{"formula": "VCo3Ni4", "sg": "I4/mmm, no. 139", "case": "double counting: fixed, bands: r2scan, kelvin: 600", "xc": "r²SCAN+DMFT at 600 K with a fixed double counting, paramagnetic", "paramagnetic DMFT band gap [eV]": 0.0, "largest screened local moment along one axis from paramagnetic DMFT [μ_B]": 0.92, "largest instantaneous local magnetic moment along one axis from DMFT [μ_B]": 1.85}
{"formula": "Ti4Fe16AlSi11", "sg": "I4/mmm, no. 139", "case": "double counting: fixed, bands: pbesol, kelvin: 600", "xc": "PBEsol+DMFT at 600 K with a fixed double counting, paramagnetic", "paramagnetic DMFT band gap [eV]": 0.0, "effective mass enhancement from dynamical mean-field theory": 1.22, "γ per formula unit (DMFT) [mJ/(mol K²)]": 9.0, "largest screened local moment along one axis from paramagnetic DMFT [μ_B]": 0.04, "largest instantaneous local magnetic moment along one axis from DMFT [μ_B]": 1.59}
{"formula": "NiPd5Hg4", "sg": "P4/m, no. 83", "xc": "r²SCAN+DMFT at 600 K with a fixed double counting, paramagnetic", "paramagnetic DMFT band gap [eV]": 0.0, "largest instantaneous local magnetic moment along one axis from DMFT [μ_B]": 0.96, "largest screened local moment along one axis from paramagnetic DMFT [μ_B]": 0.45}
{"formula": "RhBi4", "sg": "Ia-3d", "xc": "r²SCAN+DMFT at 600 K with a fixed double counting, paramagnetic", "paramagnetic DMFT band gap [eV]": 0.0, "effective mass enhancement from dynamical mean-field theory": 1.02, "γ per formula unit (DMFT) [mJ/(mol K²)]": 3.0, "largest instantaneous local magnetic moment along one axis from DMFT [μ_B]": 1.16, "largest screened local moment along one axis from paramagnetic DMFT [μ_B]": 0.03, "experimental value": "RhBi4 (hexagonal): band gap 0 eV (a metal, no gap)"}
{"formula": "ScTi4Co3Pd12", "sg": "R3m", "case": "u: 6.5, double counting: fixed, bands: pbesol, kelvin: 600", "xc": "PBEsol+DMFT at 600 K with U = 6.5 eV and a fixed double counting, paramagnetic", "paramagnetic DMFT band gap [eV]": 0.0, "effective mass enhancement from dynamical mean-field theory": 1.91, "γ per formula unit (DMFT) [mJ/(mol K²)]": 91.9, "largest screened local moment along one axis from paramagnetic DMFT [μ_B]": 0.79, "largest instantaneous local magnetic moment along one axis from DMFT [μ_B]": 1.65}
{"formula": "Mg8NiIn2", "sg": "Immm, no. 71", "xc": "r²SCAN+DMFT at 600 K with a fixed double counting, paramagnetic", "paramagnetic DMFT band gap [eV]": 0.0, "effective mass enhancement from dynamical mean-field theory": 1.02, "γ per formula unit (DMFT) [mJ/(mol K²)]": 10.5, "largest instantaneous local magnetic moment along one axis from DMFT [μ_B]": 0.80, "largest screened local moment along one axis from paramagnetic DMFT [μ_B]": 0.01}
{"formula": "V8Mn5Al3", "sg": "R3m, no. 160", "case": "double counting: fixed, bands: r2scan, kelvin: 600", "xc": "r²SCAN+DMFT at 600 K with a fixed double counting, paramagnetic", "paramagnetic DMFT band gap [eV]": 0.0, "largest screened local moment along one axis from paramagnetic DMFT [μ_B]": 0.89, "largest instantaneous local magnetic moment along one axis from DMFT [μ_B]": 2.15}
{"formula": "PdV2S4", "sg": "C2/m, no. 12", "case": "double counting: fixed, bands: pbesol, kelvin: 600", "xc": "PBEsol+DMFT at 600 K with a fixed double counting, paramagnetic", "paramagnetic DMFT band gap [eV]": 0.0, "effective mass enhancement from dynamical mean-field theory": 1.92, "γ per formula unit (DMFT) [mJ/(mol K²)]": 27.2, "largest screened local moment along one axis from paramagnetic DMFT [μ_B]": 0.94, "largest instantaneous local magnetic moment along one axis from DMFT [μ_B]": 2.04}
{"formula": "Ti2Mo3Mn6In", "sg": "Immm, no. 71", "case": "double counting: fixed, bands: pbesol, kelvin: 600", "xc": "PBEsol+DMFT at 600 K with a fixed double counting, paramagnetic", "paramagnetic DMFT band gap [eV]": 0.0, "effective mass enhancement from dynamical mean-field theory": 2.00, "γ per formula unit (DMFT) [mJ/(mol K²)]": 57.7, "largest screened local moment along one axis from paramagnetic DMFT [μ_B]": 1.04, "largest instantaneous local magnetic moment along one axis from DMFT [μ_B]": 2.30}
{"formula": "Cr5CoGa3", "sg": "P4/nmm, no. 129", "xc": "PBEsol+DMFT at 600 K with a fixed double counting, paramagnetic", "paramagnetic DMFT band gap [eV]": 0.0, "effective mass enhancement from dynamical mean-field theory": 1.83, "γ per formula unit (DMFT) [mJ/(mol K²)]": 49.3, "instantaneous local moment (DFT+DMFT) [μ_B]": 2.37, "local magnetic moment at long times in dynamical mean-field theory [μ_B]": 1.03}
{"formula": "VPd6Sb", "sg": "Fm-3m", "case": "double counting: fixed, bands: r2scan, kelvin: 600", "xc": "r²SCAN+DMFT at 600 K with a fixed double counting, paramagnetic", "paramagnetic DMFT band gap [eV]": 0.0, "largest instantaneous local magnetic moment along one axis from DMFT [μ_B]": 2.70}
{"formula": "FeAl3", "sg": "P4/mmm", "case": "double counting: fixed, bands: r2scan, kelvin: 600", "xc": "r²SCAN+DMFT at 600 K with a fixed double counting, paramagnetic", "paramagnetic DMFT band gap [eV]": 0.0, "local magnetic moment at long times in dynamical mean-field theory [μ_B]": 0.40, "largest instantaneous local magnetic moment along one axis from DMFT [μ_B]": 1.65}